At the LAK level, HfGeO4 [P4/nbm] (remark: doubtful: it includes the strain energy of another functional's geometry) shows an enthalpy of formation of -2.89 eV/atom.

According to DFT-PBEsol, ordered Cs$_2$BaCl$_2$I$_{0.5}$Br$_{1.5}$ [#38] has an enthalpy of formation of -2.12 eV/atom.

According to DFT (LDA), TiIrO4 [Pmn21] (remark: doubtful: it includes the strain energy of another functional's geometry) has an enthalpy of formation of -2.34 eV/atom.

According to DFT-PBEsol, LiPo$_2$Y [#166] has an enthalpy of formation of -1.04 eV/atom.